First-principles data

When the ordered In0.5Sc0.5N (010) surface (space group Cm, monoclinic) (7.1 Å film) is calculated with PBEsol, the γ_surf is 1.5 J m⁻². We ran vdW-DF-C09 on a (100) slab of vanadium(IV) oxide (about 11 Å thick, with S for the outermost O) and found that its vacuum work function is 5.7 eV.